Calculated properties

r2SCAN+rVV10 predicts that a short-circuited Mo(110)/ZrO₂(001)/Mo(110) capacitor with a polar Pca2_1 film (8 cation planes thick, bcc Mo strained to fit the film, abrupt single-domain model, polarization counted from cubic fluorite, polarized from bottom to top, with one O moved from the film's outermost layer into the electrode at the top interface, one per 80 Å², neutral cell) (remark: not checked against measurements) has a number of electrons that the defect gives the bottom electrode's own atoms (Bader) of -0.04, a number of electrons that the defect gives the top electrode's own atoms (Bader) of -0.15, a Bader charge of the moved O of -1.15 e and a depth of the moved O past the electrode's first metal plane of 1.04 Å.
r2SCAN+rVV10 predicts that a metal-ferroelectric-metal stack of (001)-oriented Pca2_1 ZrO₂ and Si-terminated WSi₂(001) at zero bias (8 cation planes thick, tetragonal WSi2 strained to fit the film, abrupt single-domain model, polarization counted from cubic fluorite, polarized from bottom to top, with one O moved from the film's outermost layer into the electrode at the bottom interface, one per 53 Å², neutral cell) (remark: not checked against measurements) has a number of electrons that the defect gives the bottom electrode's own atoms (Bader) of -0.36, a number of electrons that the defect gives the top electrode's own atoms (Bader) of 0.05, a Bader charge of the moved O of -1.59 e and a depth of the moved O past the electrode's first metal plane of 2.17 Å.